Computed values

Compound; Symmetry; Case; Theory; Remark; Result
wurtzite GaN doped with 16.7% Lu on the cation sites; -; (0001) film, εxx = εyy = -1%, single SQS cell (Ga40Lu8N48); r²SCAN+rVV10; not checked against measurements; "unit-cell parameter a 3.233 angstrom; c 5.270 angstrom"
Nb; -; substitutional Mn next to a vacancy, lowest-energy structure on the migration pathway; DFT (PBEsol); this method missed its lab check; trace of the relaxation volume tensor -15.5 Å3
amorphous Si3N4, surface groups: 4.3 NH2/nm² + 4.3 NH/nm²; -; "RuO4 adsorbed on a full inhibitor layer of butanal (bound by butanal → C4H8O*; 0.9 per nm²), supercell area 1.16 nm², p_gas = 10 Pa"; transition-state theory on rev-vdW-DF2//r²SCAN+rVV10; "not checked against measurements; one patch of a glass that a learned potential made; the slab has a lower form; with estimated vibrations"; log10(θ) at adsorption-desorption equilibrium for the intact molecule, 250 °C, reactions ignored -6.3
fluorinated anatase TiO2(101) at an F density of 10.3 per nm²; -; reaction TiCl* + 3 F* → Ti vacancy + TiF3Cl(g) at a top Ti atom (originally bonded to 4 O and 2 F), surface area of 1.16 nm² per cell; r²SCAN+rVV10; not checked against measurements; energy cost of releasing the etch product from the surface into the gas phase 3.61 eV
gaseous SnH3Cl; -; name: chlorotrihydridotin; ωB97X-D3(BJ); -; "stockholder (Hirshfeld) charge on Sn 0.45 e; Hirshfeld charge per H atom -0.07 e; stockholder (Hirshfeld) charge on Cl -0.23 e"
aqueous-phase Si–C scission by F⁻ in the Si(OH)3-CH2SiH3 cluster model of SiC or SiCO; -; 3 added explicit waters, c(etchant) = 1 mol/L, along the associative path; ωB97M-V/SMD//B3LYP-D4; this method missed its lab check; "largest free energy barrier at 25 °C measured from the reactants or any preceding minimum 136.3 kJ/mol; log10 of the Eyring rate constant per bond (s⁻¹) at 25 °C and 1 M etchant -11.1; log k2 (Eyring, per bond, k2 in M⁻¹ s⁻¹, 25 °C, infinite dilution) -11.1"
gas-phase reaction TeH(NiPr2) → Te + HNiPr2; -; -; PBE0-D3(BJ); "not checked against measurements; spin-orbit coupling is treated only roughly"; "reaction enthalpy at 298 K 51.2 kJ/mol; ΔS of reaction at T = 298 K and p = 1 bar 133 J/(mol K)"
gas-phase dissociative electron attachment e⁻ + AlCl3(NMe3) → AlCl3⁻ + NMe3; -; -; B2GP-PLYP-D3(BJ)//ωB97X-D3(BJ); not checked against measurements; thermochemical onset at 0 K 0.61 eV
gas-phase reaction Sr(allyl)2 → Sr(allyl) + allyl; -; -; a collision-limit estimate on r²SCAN-D4//PBE0-D3(BJ); not checked against measurements; "log10 of the upper limit to the high-pressure-limit rate constant (s⁻¹) at 200 °C -5.6; log10 of the upper limit to the high-pressure-limit rate constant (s⁻¹) at 300 °C -1.3; log10 of the upper limit to the high-pressure-limit rate constant (s⁻¹) at 400 °C 1.7"
a-SiO2 (4.1 OH/nm²); -; "reaction O-H* + Ru(dmpd)2 → O-Ru(dmpd)* + Hdmpd (Ru(dmpd)2 = bis(2,4-dimethylpentadienyl)ruthenium) at a full inhibitor layer of bis(dimethylamino)dimethylsilane (bound by SiMe2(NMe2)2 + H* → SiC4H12N* + C2H7N; 2.1 per nm²), A = 1.45 nm² per cell"; rev-vdW-DF2//r²SCAN+rVV10; "not checked against measurements; one patch of a glass that a learned potential made; the separated products may be too high; the slab has a lower form"; ΔE, separated reactants → separated products 1.69 eV
adsorbate-free monoclinic HfO2(-111); -; recoil ejection of Hf from the surface, Hf atom 0.91 Å below the topmost atom, with 6 Hf-O bonds to the surface, 17.38 eV recoil along the outward surface normal, 1.31 nm² cell, 0 K, single trajectory; r²SCAN molecular dynamics; -; "upward displacement of the Hf atom at 13.65 fs 0.58 angstrom; upward displacement of the Hf atom at 25.26 fs 1.02 angstrom; upward displacement of the Hf atom at 41.1 fs 1.55 angstrom; upward displacement of the Hf atom at 58.99 fs 2.06 angstrom; upward displacement of the Hf atom at 78.66 fs 2.51 angstrom; upward displacement of the Hf atom at 108.3 fs 3.04 angstrom"
reaction MoOF4* + H* → MoOF3* + HF* on the Mo(110) surface; -; -; rev-vdW-DF2; this method puts whole depositions too far uphill; ΔE of reaction with adsorbates at infinite separation 1.09 eV
Ge-for-Ga substitution in a freestanding monolayer of GaS; -; -; dielectric-dependent range-separated hybrid r²SCAN; such values missed their lab check; "donor level (1+/0) above Ev 2.67 eV; donor level (1+/0) below Ec 1.62 eV; absolute (+1/0) transition level (vacuum level = 0) -4.66 eV; acceptor level (0/1-) above Ev 3.01 eV; acceptor level (0/1-) below Ec 1.28 eV; absolute (0/-1) transition level (vacuum level = 0) -4.32 eV"
gaseous NbO(OH)3⁻; -; doublet, anion of: trihydroxooxoniobium; ωB97X-D3(BJ); -; "lowest Hirshfeld spin on a single OH ligand 0.02; maximum spin population on an individual hydroxide ligand from Hirshfeld analysis 0.06"
reaction Mo(N(CH3)2)4* → Mo(N(CH3)2)3* + N(CH3)2* on Si-terminated tetragonal MoSi2(112) precovered with 15.7 Si per nm²; -; in-plane cell area 1.65 nm²; r²SCAN+rVV10//rev-vdW-DF2; "the same calculation in rev-vdW-DF2 missed its lab check on clean surfaces' barriers; the barrier may be too high, as the path starts above the reactants' lowest state; the search may have missed a lower arrangement of the layer; the layer is metastable"; TS energy vs. gas-phase reactant -2.52 eV
GaN; -; substitutional Na impurity at the Ga site, net spin moment: 3 μB for charge +1, 2 μB for charge 0; HISS; "the spin is unsure; such values missed their lab check"; "vertical transition energy for radiative electron capture, initial charge state +1 2.52 eV; vertical photoionisation energy for electron release from charge state 0 3.92 eV; vertical PL energy, valence band hole captured by the defect at q = 0 0.14 eV; vertical absorption energy for exciting a valence band electron to the defect at charge +1 1.54 eV"
polar orthorhombic (Pca21) Hf0.25Zr0.75O2 with Y on 12.5% of the cation sites and compensating vacancies on 3.12% of the O sites; -; stress-free, one quasi-random Zr21Hf7Y4O62 cell, single domain, axis 1 the long one and 3 along the polarization as counted from fluorite; DFT (PBEsol); "not checked against measurements; a more distorted form of the stress-free polar phase is lower"; "elastic constant C11 330 GPa; elastic constant C22 367 GPa; elastic constant C33 355 GPa; elastic constant C23 130 GPa; elastic constant C13 113 GPa; elastic constant C12 142 GPa"
an isolated pair of neutral La and Ir atoms; -; lowest electronic state found, relative to the separate atoms; scalar-relativistic LDA; not checked against measurements; "interatomic potential energy U(r) at r = 0.4 Å 9032.6 eV; interatomic potential energy U(r) at r = 0.45 Å 6291.9 eV; interatomic potential energy U(r) at r = 0.5 Å 4531.5 eV; interatomic potential energy U(r) at r = 0.6 Å 2491.5 eV; interatomic potential energy U(r) at r = 0.7 Å 1419.8 eV; interatomic potential energy U(r) at r = 0.8 Å 844.0 eV"
the gas-phase ion-pair formation e⁻ + MeCN → CMe⁻ + N⁺ + e⁻; -; parent molecule: acetonitrile; ωB97M-V//ωB97X-D3(BJ); not checked against measurements; thermochemical onset at 0 K 23.28 eV
polar orthorhombic (Pca21) HfO2 with Al on 6.25% of the cation sites, Ce on 3.12% of the cation sites and compensating vacancies on 1.56% of the O sites; -; stress-free, one quasi-random Hf29Al2CeO63 cell, uniform polarization reversal with oxygen crossing the cation planes, through Pbcm; r²SCAN+rVV10; includes an atom's hop to another site; "mean distance moved by the anions relative to the cations 0.779 angstrom; average effective charge carried by an anion during switching -2.03 e"
P6₃mc phase of ZnO with 1.39% of its oxygen atoms replaced by fluorine (5.9×10²⁰ cm⁻³); -; without spin-orbit coupling, periodic arrangement of neutral dopant atoms, undoped bulk r2SCAN cell dimensions; TASK on r²SCAN geometries; the same calculation in HSE06 missed its lab check; "Fermi level position above the VBM 2.807 eV; shift of the absorption edge to higher energy 0.833 eV; m*_opt (electrons) 0.400 m0; bare free-carrier plasmon energy 1.42 eV"
β-Ga2O3; C2/m; Mo on Ga's site, on the 4i site with 4 O neighbours at a mean 1.85 Å; DD-RSH-CAM; -; "closest molybdenum–oxygen distance, charge state 0 1.88 angstrom; off-center displacement of Mo (charge state 0) 0.38 angstrom"
rhombohedral Ni3C; -; DFT-r2SCAN optimised crystal structure; HSE06 + Boltzmann transport with a constant relaxation time; the same calculation in r2SCAN missed its lab check on Hall coefficients for a constant mean free path; "low-field ordinary Hall constant at 295 K for a field applied along the a direction (positive if hole-like) 0.724 ×10⁻¹⁰ m³/C; ordinary part of the weak-field Hall coefficient at 295 K for H//c (RH < 0 if electron-like) 1.84 ×10⁻¹⁰ m³/C; ordinary Hall coefficient R0 in the weak-field limit at 295 K, averaged over directions (negative for electron-like carriers) 1.09 ×10⁻¹⁰ m³/C"
amorphous ternary oxide containing indium and gallium in a mole ratio of 1 to 2; -; "O atom (bonded to 3 Ga; 3.47 Å from the defect) at an O vacancy holding two H (charge +2; as one H on metal and a hydroxyl; the missing O was bonded to 4 Ga; nearest metals Ga at 1.8 Å, Ga at 2.0 Å, Ga at 2.2 Å, Ga at 2.2 Å and Ga at 3.3 Å)"; r2SCAN meta-GGA; "such values missed their lab check; a learned potential made the glass"; "oxygen-17 quadrupolar coupling C_Q 5.85 MHz; EFG tensor asymmetry 0.40"